First-principles data

We ran HSE06+D3(BJ) on ThSe2Cl2 (space group C2/m) (+1.5% biaxial strain in the (001) plane) and found that its frequency of the lowest Γ-point optical mode (negative values denote imaginary frequencies) is 35.76 cm⁻¹.
We ran r2SCAN on ZrW (space group Fd-3m) and found that its frequency of the lowest Γ-point optical mode (negative values denote imaginary frequencies) is 127.4 cm⁻¹.
We ran GFN1-xTB (tight binding) on InGa2BP4 (space group R3m) ((0001) in-plane biaxial strain of -0.5%) and found that its frequency of the lowest Γ-point optical mode (negative values denote imaginary frequencies) is 42.88 cm⁻¹.
When NiCuGa2 (space group I-4m2) is calculated with PET-OMat-S (machine-learned potential), the frequency of the lowest Γ-point optical mode (negative values denote imaginary frequencies) is 106.4 cm⁻¹.
When PtNi2Si2 (space group P4/mbm) is calculated with MACE-MPA-0 (machine-learned potential), the frequency of the lowest Γ-point optical mode (negative values denote imaginary frequencies) is 33.44 cm⁻¹.
We ran PET-OMat-S (machine-learned potential) on BaHfS3 (space group Cmmm) and found that its frequency of the lowest Γ-point optical mode (negative values denote imaginary frequencies) is 38.80 cm⁻¹.
When PdIn2 (space group R-3m) is calculated with HSE06, the frequency of the lowest Γ-point optical mode (negative values denote imaginary frequencies) is 66.62 cm⁻¹.
We ran HSE06 on BaMn2Sn2 (space group I4/mmm) and found that its frequency of the lowest Γ-point optical mode (negative values denote imaginary frequencies) is 36.63 cm⁻¹.
We ran HSE03 on Rh2In3 (space group P-3m1) and found that its frequency of the lowest Γ-point optical mode (negative values denote imaginary frequencies) is 105.6 cm⁻¹.
We ran r2SCAN on beta-tin (space group I4_1/amd) ((100) in-plane biaxial strain of +0.8%) and found that its frequency of the lowest Γ-point optical mode (negative values denote imaginary frequencies) is 48.68 cm⁻¹.
We ran vdW-DF-cx on SrAu2Zn (space group R-3m) (with the lattice vectors of SrRh2Zn) and found that its frequency of the lowest Γ-point optical mode (negative values denote imaginary frequencies) is 71.18 cm⁻¹.
We ran PBEsol on AgCuAl6 (space group Fm-3m) and found that its frequency of the lowest Γ-point optical mode (negative values denote imaginary frequencies) is 68.48 cm⁻¹, its electron-phonon coupling constant λ is 0.556 and its average distance an electron travels between collisions at 300 K is 10.27 nm.
We ran HSE06+D3 on O1-NiO2 (space group P-3m1) (+1.5% shear strain between [11-20] and [0001]) and found that its frequency of the lowest Γ-point optical mode (negative values denote imaginary frequencies) is 575.1 cm⁻¹.
We ran PBEsol on LiTiNO (space group P-6m2) and found that its frequency of the lowest Γ-point optical mode (negative values denote imaginary frequencies) is -164.0 cm⁻¹.
When KLi2SbS4 (space group I-42m) (+4.5% shear, axes [110] and [001]) is calculated with PBEsol, the frequency of the lowest Γ-point optical mode (negative values denote imaginary frequencies) is 81.89 cm⁻¹, the ⟨ε∞⟩ is 4.731 and the polarization-averaged long-wavelength refractive index is 2.175.
When TaVIr6Al4 (space group I4/mmm) (+2.4% uniaxial strain along [001]) is calculated with r2SCAN, the frequency of the lowest Γ-point optical mode (negative values denote imaginary frequencies) is 84.82 cm⁻¹.